## MgCdSe2 [P-4m2], Cd on Se's site
r²SCAN+rVV10 with HSE06 band edges results
remark: further charges may be stable
transition level above valence band (+2/+1): 1.63 eV
transition level below conduction band (+2/+1): 0.86 eV
transition level above valence band (+1/0): 1.88 eV
transition level below conduction band (+1/0): 0.61 eV

## BeGeN2 [I-42d], Be vacancy
HSE06 hybrid DFT results
transition level above valence band (0/-1): 1.14 eV
transition level below conduction band (0/-1): 3.32 eV
transition level above valence band (-1/-2): 1.82 eV
transition level below conduction band (-1/-2): 2.64 eV